DFT results

PBEsol run on FePtB2 in Imma, #74, at the lattice parameters of FeNiB2 finished: N(E) within ~0.2 eV of EF = 0.498 states/eV per atom, spin polarization near the Fermi level = -35.00 %, maximum local spin moment = 0.519 μ_B
LDA run on RuCo2NiSi8 in R3m (remark: doubtful: it includes the strain energy of another functional's geometry) finished: enthalpy of formation = -0.50 eV atom⁻¹
PBE+D3(BJ) run on WMoSe4 in P-6m2, #187, biaxially strained by +2.4% in the (0001) plane finished: energy relative to the unstrained structure = 15.03 meV per atom, mean in-plane normal stress in the tension-positive convention = 4.982 GPa
PBE run on Zn4SeTe3 in P3m1, #156 finished: elastic Debye temperature θD = 224.7 K